{"compound": "dissociation of adsorbed CH3CH2CH2CH3 into adsorbed CH3CH2CH2CH2 and H on Rh(111)", "method": "optB88-vdW//rev-vdW-DF2", "remark": "the same calculation in rev-vdW-DF2 missed its lab check", "activation barrier from the adsorbed reactant [eV]": 0.74, "energy of the transition state relative to the gas-phase reactant [eV]": 0.08}
{"compound": "reaction acac* → CH3C(CH)O* + CH3CO* on Cu(111)", "system": "acac: acetylacetonate", "method": "r2SCAN+rVV10//rev-vdW-DF2", "remark": "the same calculation in rev-vdW-DF2 missed its lab check", "activation barrier from the adsorbed reactant [eV]": 1.26}
{"compound": "the reaction (EtCp)* → cyclo[C(CH2CH2)CHCHCHCH]* + H* on Ru(10-11)", "method": "rev-vdW-DF2", "remark": "this method missed its lab check", "activation barrier from the adsorbed reactant [eV]": 0.46}
{"compound": "the reaction CCO* → C2* + O* on Co(0001)", "method": "r2SCAN+rVV10//rev-vdW-DF2", "remark": "the same calculation in rev-vdW-DF2 missed its lab check", "activation barrier from the adsorbed reactant [eV]": 1.99}